Calculated properties

r²SCAN+rVV10 predicts that the Mo(110)/AlB2-type YSi2(10-11) interface has a work of separation of 3.69 J/m², a shortest distance across of 2.47 Å and a contact potential of 0.52 eV.